Computed values

| Compound | Case | Method | r(Rh–N) for the bond formed in the first product [Å] | Mayer bond index for the Rh-N bond formed in the first product | Hirshfeld charge q(Rh) in the first product [e] | d(H–C) of the new bond in the second product [Å] | Mayer bond order (MBO) of the newly formed H–C bond in the second product |
|---|---|---|---|---|---|---|---|
| the gas-phase protolysis Rh(EtCp)(CO)2 + N2H4 → Rh(NH2NH)(CO)2 + EtCpH | EtCpH: 1-ethylcyclopentadiene | ωB97X-D3(BJ) | 2.01 | 1.17 | 0.15 | 1.11 | 0.92 |